- Sc₆ZnGeN₈ (P4̄2m, tetragonal), point defect C_{N} (next to 1 Ge and 3 Sc), 1 in 16: r2SCAN total magnetization of the cell 1 μ_B, maximum local spin moment 0.495 μ_B
- Cs₂GeSe₃ (C2/m, monoclinic), point defect Sb_{Se} (site 1 of 3), 1 in 18: r2SCAN total magnetization of the cell 1 μ_B, maximum local spin moment 0.359 μ_B
- RbNaO (P4/nmm, tetragonal), neutral point defect V_{Rb}, 24-atom cell: r2SCAN total magnetization of the cell 1 μ_B, maximum local spin moment 0.155 μ_B
- β-Sr₂SiO₄, point defect Nb_{Si}, 1 in 4: r²SCAN+rVV10 total magnetization of the cell 1 μ_B, maximum local spin moment 0.303 μ_B
- Al₂Ge₂O₇ (P2₁/m, monoclinic), neutral point defect V_{Ge} (site 1 of 2), 44-atom cell: MS-B86bl total magnetization of the cell 2 μ_B, maximum local spin moment 0.687 μ_B
- ZrRhPdNi (Pmmm, orthorhombic), point defect Au_{Rh}, 1 in 8: WC (remark: doubtful) total magnetization of the cell 0.009 μ_B
- RbCaH₃ (Pm3̄m, cubic), point defect Y_{Ca}, 1 in 8: BLYP (remark: doubtful) total magnetization of the cell 0.336 μ_B, maximum local spin moment 0.106 μ_B
- Mg₂Zn₂S₃Se (Pm, monoclinic), neutral point defect V_{Mg} (next to 4 S), 32-atom cell: r²SCAN+rVV10 total magnetization of the cell 1.926 μ_B, maximum local spin moment 0.279 μ_B
- zinc-blende GaN (F-43m), Cr substituting for Ga, 6.25% Cr: PBEsol total magnetization of the cell 2.926 μ_B, maximum local spin moment 2.216 μ_B
- zircon-type LuVO₄ (I4₁/amd, tetragonal), point defect In_{V}, 1 in 6: r2SCAN total magnetization of the cell 2 μ_B, maximum local spin moment 0.381 μ_B
- VSe2 (P-6m2), S substituting for Se (site 1 of 4), 1 in 24: HSE06+D3(BJ) total magnetization of the cell 12 μ_B, maximum local spin moment 1.349 μ_B
- InSbO3 (R3m), Pb substituting for Sb, 1 in 7: MS0 total magnetization of the cell 1 μ_B, maximum local spin moment 0.246 μ_B
- Ru₂RhCoAl₄ (R3m, rhombohedral), point defect Cu_{Ru} (8-fold site), 1 in 8: HSE06 (remark: doubtful) total magnetization of the cell 1.998 μ_B
- B3 AlSb, point defect Pt_{Al}, 1 in 27: r²SCAN+rVV10 (remark: doubtful: the moment doesn't fit the electron count, so bands are partly filled on this k-mesh) total magnetization of the cell 1.25 μ_B, maximum local spin moment 0.267 μ_B
- Hg₂NBr (P6₃/mmc, hexagonal), point defect Se_{Br} (6-fold site), 1 in 8: MS-PBEl total magnetization of the cell 1 μ_B, maximum local spin moment 0.490 μ_B
- CaTlTeI (R3m, rhombohedral), neutral point defect V_{Ca}, 28-atom cell: DD-RSH-CAM (remark: doubtful: the k-mesh, or the interpolation on it, may be too coarse) total magnetization of the cell 2 μ_B, maximum local spin moment 0.364 μ_B
- YScO₃ (Imma, orthorhombic), point defect Ba_{Y}, 12.5% Ba: r2SCAN total magnetization of the cell 1 μ_B, maximum local spin moment 0.651 μ_B
- LiFeTi₂O₆ (R3, rhombohedral), point defect Na_{Li}, 1 in 4: r²SCAN+rVV10 (remark: not the ground state) total magnetization of the cell 20 μ_B, maximum local spin moment 4.022 μ_B
- TiPt4Se5Te5 (P3m1), neutral Te vacancy (site 3 of 5), 45-atom cell: vdW-DF-C09 (remark: doubtful) total magnetization of the cell 0.029 μ_B
- delafossite ScCuO2 (R-3m), Cd substituting for Sc, 1 in 13: PBEsol total magnetization of the cell 1 μ_B, maximum local spin moment 0.084 μ_B
- NaSr2LaS4 (P2/m), neutral S vacancy (next to 2 La, 1 Na and 3 Sr), 32-atom cell: r2SCAN (remark: doubtful) total magnetization of the cell 0.109 μ_B, maximum local spin moment 0.021 μ_B
- SiC2N4 (Pn-3m), Be substituting for C, 1 in 16: LDA total magnetization of the cell 1.999 μ_B, maximum local spin moment 0.531 μ_B
- rutile SnO₂ (P4₂/mnm, tetragonal), point defect As_{O}, 3.12% As: r²SCAN+D3(BJ) total magnetization of the cell 1 μ_B, maximum local spin moment 0.471 μ_B
- Ga₄Al₃As₇ (C2, monoclinic), neutral point defect V_{Al} (site 1 of 2), 28-atom cell: HSE06 (remark: doubtful) total magnetization of the cell 0.000 μ_B, maximum local spin moment 0.000 μ_B
- W₂Mo₂STe₇ (P3m1, trigonal), neutral point defect V_{Te} (site 6 of 7), 36-atom cell: r²SCAN+rVV10 total magnetization of the cell 2.004 μ_B, maximum local spin moment 0.643 μ_B
- ordered InP₀.₅Sb₀.₅ (Pm, monoclinic), neutral point defect V_{P} (site 1 of 3), 24-atom cell: r2SCAN (remark: doubtful) total magnetization of the cell 0.319 μ_B, maximum local spin moment 0.028 μ_B
- HfMoO₄ (I4₁/amd, tetragonal), point defect Bi_{Mo}, 1 in 4: r²SCAN+rVV10 total magnetization of the cell 5 μ_B, maximum local spin moment 1.257 μ_B
- ordered Cs₀.₄Li₀.₆Br (C2/m, monoclinic), point defect S_{Br} (4-fold site), 1 in 15: r2SCAN total magnetization of the cell 1 μ_B, maximum local spin moment 0.574 μ_B
- Ag2MnCl5 (P1), neutral Mn-on-Ag antisite (4-fold site), 32-atom cell: PBEsol total magnetization of the cell 22 μ_B, maximum local spin moment 4.353 μ_B
- Sc₄Al₃N₇ (R3m, rhombohedral), point defect C_{N} (site 2 of 7), 14.3% C: LDA (remark: doubtful) total magnetization of the cell 0.077 μ_B, maximum local spin moment 0.058 μ_B
- SrCaNF (R3m, rhombohedral), point defect S_{F}, 1 in 13: TM total magnetization of the cell 1 μ_B, maximum local spin moment 0.090 μ_B
- Ga₅PAs₃Sb (R3m, rhombohedral), point defect Si_{As} (site 1 of 3), 1 in 12: r2SCAN (remark: doubtful: the moment doesn't fit the electron count, so bands are partly filled on this k-mesh) total magnetization of the cell 0.555 μ_B, maximum local spin moment 0.051 μ_B